Task: estimate the rev-vdW-DF2//r²SCAN+rVV10 result for the reaction N-H* + ZrCl4 → N-ZrCl3* + HCl (first ligand exchange) on α-cristobalite SiO<sub>2</sub>(101) functionalized with 4.9 NH<sub>2</sub> groups per square nanometer (1.63 nm² cell) (remark: not checked against measurements; the surface is metastable, as it has a lower form).
Answer: energy of adsorption of the unreacted species (exothermic taken as negative) -1.49 eV, reaction energy with reactants and products at infinite separation -0.14 eV, energy of the adsorbed products relative to the separated reactants, prior to desorption -0.45 eV and energy required to desorb the gaseous product 0.30 eV

Q: What does ωB97M-V//ωB97X-D3(BJ) give for CoF⁺ formation from gaseous CoHF⁺ by neutral loss of H (remark: not checked against measurements; spin-contaminated)?
A: The D(0 K) is 1.07 eV.

Q: What does ωB97M-V without VV10//ωB97X-D3(BJ) give for gaseous MoO (name: molybdenum monoxide)?
A: The permanent dipole moment is 3.40 D.

Q: What does r²SCAN + SOC give for orthorhombic NbCoSi [Pnma, No. 62] (r2SCAN structure, axes b < a < c)?
A: The mean Fermi velocity v<sub>F</sub> is 2.38 ×10⁵ m/s.

Q: What does DFT (r2SCAN) give for interstitial O in amorphous In-Ga-Zn oxide (In:Ga:Zn = 1:4:1) (at a site where it rests at charge 0 as a peroxide ion, with O bonded to Zn at 1.96 Å, Ga at 2.08 Å, and O bonded to Ga at 1.88 Å, Zn at 2.08 Å) (remark: a learned potential made the glass; not checked against measurements, and a related check on crystals missed; the RPA puts such levels lower in energy; one site in one model)?
A: The trap depth E<sub>c</sub> − E<sub>t</sub> (0/2−) is 0.64 eV.

Q: What does RPBE//rev-vdW-DF2 give for the reaction MoCl<sub>5</sub>(g) + 13/4 SiH<sub>3</sub>N(CH<sub>3</sub>)<sub>2</sub>(g) → MoSi<sub>2</sub>(s) + 5/4 SiCl<sub>4</sub>(g) + 13/4 CH<sub>3</sub>NCH<sub>2</sub>(g) + 13/2 H<sub>2</sub>(g) (remark: this method missed its lab check, putting depositions too far uphill)?
A: The ΔE<sub>elec</sub> of reaction is -0.49 eV, the Gibbs free energy of reaction at 200 °C and 1 bar partial pressure of each gas is -4.90 eV, the Gibbs free energy of reaction at 300 °C and 1 bar partial pressure of each gas is -5.66 eV and the Gibbs free energy of reaction at 400 °C and 1 bar partial pressure of each gas is -6.43 eV.

Q: What does DLPNO-CCSD(T)/CBS//B3LYP-D4 plus ωB97M-V/SMD solvation give for the formation of Si(OH)<sub>2</sub>(OSiH<sub>3</sub>)(OC(O)(CH<sub>3</sub>)) and SiH<sub>3</sub>(OH) from CH<sub>3</sub>COOH and Si(OH)<sub>2</sub>(OSiH<sub>3</sub>)<sub>2</sub> in water (undissociated molecules at 1 mol/L in pure water, no explicit solvent) (remark: checked against only a few measurements)?
A: The ΔG<sub>rxn</sub> at 25 °C is 29.5 kJ/mol.

Q: What does DFT (r2SCAN) give for one impact of a neutral 8 eV He atom on bare W(100) (incident along the normal, on a line that passes 1.18 Å from W at the top and 1.79 Å from W at the top, slab at 0 K, at the moment of the greatest force on the projectile) (remark: not checked against measurements; one trajectory, not a mean)?
A: The potential energy relative to the slab at rest and the projectile at infinity is 4.92 eV.

Task: estimate the HSE06 on r²SCAN geometries result for an O atom (bonded to 2 In and 1 Ga; 3.41 Å from the defect) at an O vacancy (charge +2; the missing O was bonded to 1 In and 2 Ga; nearest metals Ga at 2.3 Å, Ga at 2.3 Å, Ga at 2.6 Å, Ga at 2.8 Å and In at 3.1 Å) in a-InGaO (In:Ga = 1:1) (remark: such values missed their lab check; a learned potential made the glass).
Answer: ¹⁷O NMR quadrupolar coupling parameter C_Q 6.29 MHz

Task: estimate the optB88-vdW//r²SCAN+rVV10 result for the reaction Hf(NMe2)4 → Hf(NMe2)3* + NMe2* (Hf(NMe2)4 = tetrakis(dimethylamido)hafnium) at a full inhibitor layer of ethanol (bound by EtOH → C2H5O* + ½ H2; 4.7 per nm²) on clean Cu(111) surface (1.48 nm² cell) (remark: not checked against measurements; from a constrained structure, not a true saddle; includes a rearrangement of the surface; the inhibitors move aside, over an unknown barrier).
Answer: TS energy relative to separated reactants 0.32 eV and activation barrier from the adsorbed state 1.15 eV

Q: What does r²SCAN+rVV10//rev-vdW-DF2 give for the loss of one H atom from adsorbed NH<sub>2</sub>NH to the Ir(211) surface, leaving NHNH* and H* (remark: not checked against measurements)?
A: The ΔE of reaction with adsorbates at infinite separation is -0.63 eV.

Task: estimate the DFT (r2SCAN) result for cleavage fracture on (001) planes in monoclinic gallium oxide [C2/m, No. 12] (β-gallia-type structure, axes b < c < a, β = 104°, cut between atomic planes 0.71 Å apart, with O outermost on both sides) (remark: not checked against measurements).
Answer: ideal work of separation W<sub>sep</sub> to create two unrelaxed surfaces 4.83 J/m², critical cleavage stress σ<sub>c</sub> for rigid separation 34.7 GPa, displacement jump at peak traction 0.54 angstrom and unrelaxed cleavage energy per broken bond 1.41 eV

Task: estimate the transition-state theory on RPBE//r²SCAN+rVV10 result for the reaction PH2* → PH* + H* (decomposition of an adsorbed fragment; the group's H moves to a surface Ge atom that is bonded to its site, and its P atom bonds to a surface Ge atom that is bonded to its site) at neighbouring atoms of two dimers in one row (Ge-PH2 and Ge-H) on Ge(001) 2×1 surface without co-adsorbates (2.56 nm² cell) (remark: r2SCAN+rVV10 missed its lab check on barriers).
Answer: log10 of k in 1/s for the activated step at a temperature of 300 °C 5.2, log10 of k in 1/s for the activated step at a temperature of 400 °C 6.3 and log10 of k in 1/s for the activated step at a temperature of 500 °C 7.0

Task: estimate the PBE0-D3(BJ) result for gaseous VCl3(OSiMe3).
Answer: r<sub>min</sub>(V–Cl), centre to ligand 2.143 angstrom, max. V-Cl bond length (central atom to ligand) 2.161 angstrom, V-O internuclear separation (center-ligand) 1.695 angstrom, IAO net atomic charge on the central vanadium atom 1.28 e and Bader charge of the central V atom 1.98 e

Task: estimate the ωB97M-V//ωB97X-D3(BJ) result for the gas-phase dissociative electron attachment e⁻ + EtCHO → CH3CHCHO + H⁻ (parent molecule: propanal) (remark: not checked against measurements).
Answer: 0 K thermochemical threshold energy 3.01 eV

Task: estimate the hybrid DFT (HSE06) result for an H interstitial near the interface of fully strained Al<sub>0.5</sub>Ga<sub>0.5</sub>N on GaN(0001) (5.3 Å into the GaN from interface 1, the Ga face, (0001), of GaN against Al0.5Ga0.5N, bonded to 1 N at charge +1, bonded to 3 Ga at charge -1) (remark: one site in one model).
Answer: net spin magnetic moment in charge state -1 0.00 Bohr magnetons, length of the shortest bond formed by the H atom, with Ga, charge state -1 1.834 angstrom and IAO atomic charge of H for the defect in charge state -1 -0.25 e